Within r²SCAN, Si on F's site in α-AlF3 [R-3c] is found to have a shortest Si–F bond length, q = +3 of 1.65 Å, an off-centre displacement of the Si atom at charge +3 of 1.04 Å, a shortest Si–F bond length, q = +2 of 1.69 Å, an off-centre displacement of the Si atom at charge +2 of 1.04 Å, a shortest Si–F bond length, q = +1 of 1.75 Å and an off-centre displacement of the Si atom at charge +1 of 0.94 Å. Within HSE, Si on the Ca site in fluorite calcium difluoride (remark: this charge state isn't settled) is found to have a shortest Si–F bond length, q = -3 of 2.18 Å, an off-centre displacement of the Si atom at charge -3 of 1.15 Å, a shortest Si–F bond length, q = -4 of 2.29 Å and an off-centre displacement of the Si atom at charge -4 of 1.18 Å.